1. trigonal In₄PAsSb₂(112̄0) [P3m1, trigonal], t_film = 4.4 Å: HISS+SOC (remark: doubtful: it includes the strain energy of another functional's geometry) surface formation energy 0.4 J/m²
2. Mg5Rh4Ga2 [P-1], (001) surface, 14.9 Å film: PBEsol surface formation energy 1.7 J/m²
3. ZnPo [F-43m], (110) surface, 11.1 Å film: HSE06 surface formation energy 0.2 J/m²
4. BeCd2SeTe2 [Imm2], (010) surface, 8.5 Å film: PET-OMat-S (machine-learned potential) surface formation energy 0.2 J/m²
5. GeSi3C [R-3m], (11-20) surface, 5.4 Å film: PBEsol surface formation energy 1.0 J/m²
6. BaCdO2 [Pnma], (001) surface, 17.9 Å film: HSE06 surface formation energy 0.8 J/m²
7. tetragonal rubidium hexaiodopalladate(101) [I4/m, tetragonal], t_film = 6.3 Å: LDA (remark: doubtful: it includes the strain energy of another functional's geometry) surface formation energy 0.1 J/m²
8. Ca2MgO3 [P-3m1], (11-20) surface, 4.9 Å film: rev-vdW-DF2 (remark: doubtful: it includes the strain energy of another functional's geometry) surface formation energy 1.8 J/m²
9. tetragonal WMoPt₄(110) [P4/mmm, tetragonal], t_film = 5.8 Å: rev-vdW-DF2 (remark: doubtful: it includes the strain energy of another functional's geometry) surface formation energy 2.9 J/m²
10. rhombohedral MgScS₂(112̄0) [R3̄m, rhombohedral], t_film = 7.2 Å: HSE06 (remark: doubtful: it includes the strain energy of another functional's geometry) surface formation energy 1.0 J/m²
11. monoclinic Y₂RhSn(010) [P2₁/m, monoclinic], t_film = 5.8 Å: r2SCAN surface formation energy 1.2 J/m²
12. tetragonal Sc₅Pd₄Zn(101) [P4/mmm, tetragonal], t_film = 9.6 Å: PET-MAD-S 1.6 (machine-learned potential) surface formation energy 1.8 J/m²